Simulation summary

Crystal  Space group  Case  Functional  Remark  E_f [eV]
MgO  No. 216  neutral O self-interstitial, 32-atom cell, O-rich  PBE+D3(BJ)  doubtful: it includes the strain energy of another functional's geometry  1.53
LaMn2Ge2  No. 139  neutral Ge vacancy, 25-atom cell, from the pure elements  PW91  doubtful: it includes the strain energy of another functional's geometry  3.00
Si7Ge  No. 8  neutral Si vacancy (site 7 of 7), 32-atom cell, Ge-rich  DFT-r2SCAN  doubtful: the cell, or its vacuum, may be too small for this result  3.01
2H-SiC  -  neutral C vacancy, 36-atom cell, C-rich  PET-OMat-S (machine-learned potential)  -  3.78
ZrSi2-type HfSi2  -  neutral Si vacancy (next to 6 Hf and 2 Si), 30-atom cell, Hf-rich  DFT-PBEsol  -  0.05
LaYAl6  No. 187  neutral Al self-interstitial, 48-atom cell, from the pure elements  PET-OMAD-S (machine-learned potential)  -  2.26
GaCCl  No. 164  neutral H interstitial, 24-atom cell, from the pure elements  rev-vdW-DF2  -  0.49
Heusler LiPd2Ga  Fm-3m  neutral Pd vacancy, 32-atom cell, from the pure elements  AM05  doubtful: it includes the strain energy of another functional's geometry  1.48
NbW3S8  Pmm2  neutral S vacancy (site 2 of 4), 24-atom cell, from the pure elements  SevenNet-0 (machine-learned potential)  doubtful: it includes the strain energy of another functional's geometry  2.39
Mo2S2SeTe  No. 156  neutral S-on-Se antisite, under -3% of biaxial strain in the (0001) plane, 24-atom cell, from the pure elements  PBE+D3(BJ)  -  -0.54
Hf3ZrN4  No. 139  neutral N vacancy (next to 4 Hf and 2 Zr), 32-atom cell, from the pure elements  DFT (LDA)  doubtful: it includes the strain energy of another functional's geometry  4.00
GeSc2SeTe3  -  neutral Se vacancy in a sheet, 28-atom cell, from the pure elements  DFT-PBEsol  -  1.33
K2TiF6  No. 164  neutral K vacancy, 27-atom cell, from the pure elements  SevenNet-l3i5 (machine-learned potential)  -  5.45
Ba4FeNiO8  No. 7  neutral O vacancy (site 8 of 8), 28-atom cell, from the pure elements  DFT-PBE  -  1.41
BiSb3SeTe5  No. 8  neutral Te-on-Sb antisite (site 2 of 3), 30-atom cell, from the pure elements  SevenNet-0+D3(BJ) (machine-learned potential)  -  0.48
L11 NiCu  -  neutral B interstitial, 32-atom cell, Cu-rich  PET-OMat-S (machine-learned potential)  -  0.52
Hf7ZrC8  P4/mmm  neutral C vacancy (site 2 of 4), 32-atom cell, from the pure elements  PET-OMAD-S (machine-learned potential)  -  1.56
MgZn2O3  No. 156  neutral O vacancy (site 2 of 6), 36-atom cell, from the pure elements  MACE-MPA-0 (machine-learned potential)  -  4.20
SnSi2Ge3  No. 156  neutral Sn vacancy, 24-atom cell, from the pure elements  DFT (LDA)  doubtful: it includes the strain energy of another functional's geometry  2.06
CuRh2S4  No. 141  neutral Cu vacancy, 28-atom cell, from the pure elements  PW91  doubtful: it includes the strain energy of another functional's geometry  1.26
Sn2Si5Ge7  Imm2  neutral H interstitial, 28-atom cell, from the pure elements  DFT-PBEsol  -  1.08
BaSr4O5  Immm  neutral O vacancy (site 2 of 3), 30-atom cell, from the pure elements  DFT-PBEsol  -  6.45
BiSb3Se3Te3  -  neutral Se vacancy (next to 2 Bi and 4 Sb) in a sheet, 20-atom cell, from the pure elements  DFT-PBE  -  1.82
InGaPAs  No. 156  neutral In vacancy, 36-atom cell, from the pure elements  DFT (LDA)  doubtful: it includes the strain energy of another functional's geometry  4.20